{"formula": "alpha-TiCl3", "sg": "R-3", "case": "on the lattice of CrCl3", "xc": "DFT (LDA)", "electronic density of states near the Fermi level (within about 0.2 eV) [states/eV per atom]": 0.650, "degree of spin polarisation around EF [%]": 99.39, "maximum spin magnetic moment on a single atom [μ_B]": 1.012}
{"formula": "orthorhombic SnAu", "sg": "Immm", "xc": "DFT-PBEsol", "calculated band gap [eV]": 0.00, "experiment": "SnAu (B8_1, P63/mmc): band gap 0 eV (a metal, no gap)"}
{"formula": "LiSeAsS", "sg": "Cm", "case": "-0.5% biaxial strain in the (100) plane", "xc": "DFT-r2SCAN", "median energy of optical transitions [eV]": 1.309}
{"formula": "cubic ZnCoRhTa", "sg": "F-43m", "xc": "MN12-SX", "net magnetic moment μ [Bohr magnetons per atom]": 0.25}
{"formula": "tetragonal FeMn3Ti4", "sg": "P4/mmm", "xc": "DFT-r2SCAN", "formation energy from the elements [eV per atom]": -0.10}
{"formula": "Pb2Zn2SeTe3", "sg": "P-4m2", "case": "at 1.5 GPa", "xc": "EV93", "calculated band gap [eV]": 0.26}
{"formula": "triclinic Mo2TiHfO10", "sg": "P-1", "case": "+2.4% uniaxial strain along [001]", "xc": "DFT-r2SCAN", "conduction-band effective mass [m0]": 1.15}
{"formula": "trigonal Sn5Ge3Si4", "sg": "P3m1", "xc": "DFT-r2SCAN", "cell parameter a [Å]": 4.183, "c lattice constant [Å]": 21.01, "density [g/cm3]": 4.819, "mean distance to the closest neighbouring atom [Å]": 2.522}
{"formula": "orthorhombic CrTi3CN", "sg": "Amm2", "case": "spins parallel", "xc": "DFT-PBEsol", "electronic density of states near the Fermi level (within about 0.4 eV) [states/eV per atom]": 0.598, "degree of spin polarisation around EF [%]": -1.65, "maximum spin magnetic moment on a single atom [μ_B]": 0.382}
{"formula": "Fe3Au8", "sg": "C2/m", "xc": "DFT-PBEsol", "net magnetic moment μ [Bohr magnetons per atom]": 0.86}
{"formula": "orthorhombic AgCuBa4O8", "sg": "Cmmm", "xc": "DFT-r2SCAN", "cell parameter a [Å]": 5.767, "lattice parameter b [Å]": 13.01, "c lattice constant [Å]": 5.770, "density [g/cm3]": 6.508, "mean distance to the closest neighbouring atom [Å]": 2.182}
{"formula": "MnPtNiSn", "sg": "F-43m", "case": "at 4 GPa", "xc": "DFT-PBEsol", "cell parameter a [Å]": 6.144, "density [g/cm3]": 12.24, "mean distance to the closest neighbouring atom [Å]": 2.660}
{"formula": "tetragonal Sn3Ca4O10", "sg": "I4/mmm", "xc": "rigid-ion Morse (force field)", "atomic volume [Å^3/atom]": 13.2}
{"formula": "monoclinic SnTi2S4Te2", "sg": "Cm", "xc": "DFT-HSE06", "calculated band gap [eV]": 0.00}
{"formula": "monoclinic Sn2Fe2Ag4Se7S", "sg": "Pm", "case": "at 2 GPa", "xc": "DFT-PBEsol", "atomic volume [Å^3/atom]": 24.0}
{"formula": "monoclinic NiPd5", "sg": "C2/m", "xc": "DFT-r2SCAN", "electronic density of states near the Fermi level (within about 0.2 eV) [states/eV per atom]": 1.219, "degree of spin polarisation around EF [%]": -73.85, "maximum spin magnetic moment on a single atom [μ_B]": 1.111}
{"formula": "monoclinic Nb2Mg3O8", "sg": "C2/m", "xc": "DFT-PBEsol", "formation energy from the elements [eV per atom]": -2.80}
{"formula": "orthorhombic NbZr2B4", "sg": "Immm", "xc": "PET-OMat-S (machine-learned potential)", "formation energy from the elements [eV per atom]": -0.76}
{"formula": "tetragonal CuBa2Si2O7", "sg": "P-421m", "case": "at 4 GPa", "xc": "DFT-r2SCAN", "net magnetic moment μ [Bohr magnetons per atom]": 0.08}
{"formula": "monoclinic Mg2BaSi2O7", "sg": "C2/c", "case": "+1% uniaxial strain along [100]", "xc": "DFT-HSE06", "conduction-band effective mass [m0]": 0.42}
{"formula": "monoclinic Ga2Cu2S3Te", "sg": "C2", "xc": "DFT-HSE06", "calculated band gap [eV]": 1.84}
{"formula": "monoclinic Pb2S3", "sg": "P21/c", "case": "at 0.5 GPa", "xc": "DFT-r2SCAN", "cell parameter a [Å]": 8.932, "lattice parameter b [Å]": 6.607, "c lattice constant [Å]": 9.519, "density [g/cm3]": 6.613, "mean distance to the closest neighbouring atom [Å]": 2.658, "shortest S nearest-neighbour distance [Å]": 2.602}
{"formula": "monoclinic Gd2Si2O7", "sg": "C2/m", "xc": "MS1", "remark": "doubtful", "hole effective mass (harmonic mean over directions) [m0]": 1.234}
{"formula": "Ag2AuCu5", "sg": "Amm2", "case": "at 15 GPa", "xc": "r2SCAN+D3(BJ)", "electronic density of states near the Fermi level (within about 0.2 eV) [states/eV per atom]": 0.256}